Simulation summary

Crystal & System & Method & Remark & Result \\
\hline
gallium-doped o-Hf0.75Zr0.25O2 (Pbcn), dopant content 6.25% of cation sites, compensating oxygen-vacancy content 1.56% of oxygen sites & cell and ions relaxed to zero stress, single Hf23Zr7Ga2O63 SQS cell & HSE06 on r2SCAN+rVV10 geometries & not checked against measurements & computed E_g (counting any defect levels) 5.33 eV \\
zinc blende Zn0.67Mg0.33O with In on 12.5% of the cation sites and compensating vacancies on 6.25% of the cation sites & stress-free, one quasi-random Zn23Mg16In6O48 cell & HSE06 on r2SCAN+rVV10 geometries & this method missed its lab check & computed E_g (counting any defect levels) 2.45 eV \\
polar orthorhombic (Pca21) HfO2 with La on 3.12% of the cation sites and P on 3.12% of the cation sites & stress-free, one quasi-random Hf30LaPO64 cell & HSE & not checked against measurements & computed E_g (counting any defect levels) 5.86 eV \\
a CuInP2S6-type monolayer of CuInP2Se6 & at +1% biaxial strain, relaxed from a polar start, dipole pointing up & HSE06 on r2SCAN+rVV10 geometries & not checked against measurements & computed E_g 1.97 eV \\
wurtzite GaN co-doped with Be (8.33% of cation sites) and Ti (8.33% of cation sites) & stress-free, one Ga40Be4Ti4N48 SQS, most favourable unconstrained ferroelectric reversal path identified in a cell of 48 f.u. & HSE06 on r2SCAN+rVV10 geometries & - & computed E_g (at the transition state) 3.06 eV \\
zinc blende AlN co-doped with 4.17% Li and 8.33% Si on the cation sites & cell and ions relaxed to zero stress, single Al42Si4Li2N48 SQS cell & HSE06 on r2SCAN+rVV10 geometries & this method missed its lab check & computed E_g (counting any defect levels) 3.08 eV \\
tetragonal (P42/nmc) ZrO2:La,H with La at a cation-site fraction of 3.12% and H at an anion-site fraction of 1.56% & cell and ions relaxed to zero stress, single Zr31LaO63H SQS cell & r2SCAN+rVV10 & not checked against measurements & computed E_g (counting any defect levels) 4.43 eV \\
rutile TiO2:Zn (1 Zn_Ti + 1 Zn_i per 16 f.u.) & lowest-energy configuration in the search, zero-stress geometry, symmetry Cm & HSE06 on r2SCAN+rVV10 geometries & not checked against measurements; the rutile cell can't hold a distortion that may lower it & computed E_g 3.39 eV \\
Sc/P co-doped tetragonal Hf0.5Zr0.5O2 (P42/nmc) with 6.25% Sc and 6.25% P on the cation sites & cell and ions relaxed to zero stress, single Hf14Zr14Sc2P2O64 SQS cell & HSE & not checked against measurements; the tetragonal cell is distorted, and is tetragonal only on average & computed E_g (counting any defect levels) 5.85 eV \\
bilayer of GaSe-type GaInSe2 (Se-Ga-In-Se from the bottom) in AbbA BaaB stacking & stacking order: bottom → top, anions: uppercase & r2SCAN+rVV10 & not checked against measurements & computed E_g 1.49 eV \\
Hf0.5Zr0.5O2 in the orthorhombic Pbcn structure with 3.12% Ba and 3.12% W substitution on the cation sublattice & cell and ions relaxed to zero stress, single Hf15Zr15BaWO64 SQS cell & r²SCAN & not checked against measurements & computed E_g (counting any defect levels) 3.37 eV \\
Hf0.5Zr0.5O2 with the monoclinic P21/c structure and dual cation substitution by Y (12.5%) and Mo (6.25%) & cell and ions relaxed to zero stress, single Hf13Zr13Y4Mo2O64 SQS cell & HSE06 on r2SCAN+rVV10 geometries & not checked against measurements & computed E_g (counting any defect levels) 3.01 eV \\